Calculated properties

crystal & symmetry & method & width of the hyperbolic region [eV] & mean imaginary part of the interband dielectric function from 800 to 2500 nm \\
\hline
Ti4CN2 & Cmcm, no. 63 & r2SCAN & 0.00 & 48 \\
NiNTe & P21/c & r2SCAN+rVV10 & 0.30 & 8.9 \\